{"formula": "Pd3Au8", "sg": "C2/m, No. 12", "xc": "DFT (PBEsol)", "lowest optical phonon frequency at Γ (imaginary shown as negative) [cm^-1]": 47.45}
{"formula": "C54 TiSi2", "case": "As_Si, 1 out of 24", "xc": "r2SCAN meta-GGA", "near-Fermi-level density of states (DOS, window half-width ≈ 0.4 eV) [states/eV per atom]": 0.328}
{"formula": "Li2PdZnO4", "sg": "P2/m, No. 10", "xc": "DFT (PBEsol)", "mean separation ⟨d⟩ between lithium and its 6 closest neighbors [Å]": 2.150}
{"formula": "SiO2", "sg": "C2/c, No. 15", "case": "Br_O (site 1 of 3), x_Br = 8.33%", "xc": "HSE06 hybrid DFT", "calculated largest gap near E_F [eV]": 2.820, "calculated occupied-unoccupied gap [eV]": 2.423, "net spin magnetization integrated over the cell [μB]": 1, "maximum local spin moment [μB]": 0.142, "expt.": "undoped SiO2 (α-quartz, P3121): band gap 8.9 eV"}
{"formula": "HfS2", "sg": "R-3m, No. 166", "xc": "PET-OMat-S+D3(BJ) (machine-learned potential)", "volume [Å^3/atom]": 22}
{"formula": "RbSc5Te8", "sg": "C2/m, No. 12", "xc": "DFT (PBEsol)", "formation energy from the elements [eV per atom]": -1.2}
{"formula": "Sc3Hf2N4 (001) surface", "sg": "C2/m, No. 12", "case": "d_slab = 6.7 Å", "xc": "HISS", "work function [eV]": 3.7}
{"formula": "Co2AuSi4", "sg": "R-3m", "xc": "r2SCAN meta-GGA", "near-Fermi-level density of states (DOS, window half-width ≈ 0.4 eV) [states/eV per atom]": 0.378}